Within r2SCAN+U, Ba$_2$MnTiO$_6$ in Fm$\bar{3}$m is found to have a formation energy of -2.9 eV per atom.
ZrNi$_5$Pt$_6$ in Cmmm was studied in r²SCAN, where its formation energy equals -0.4 eV per atom.